First-principles data

NpGa2 (P63/mmc) by r²SCAN => density 9.60 g/cm³, energy above competing phases 8 meV/atom, cohesive energy 3.89 eV/atom, states at Fermi level 0.44 per eV per atom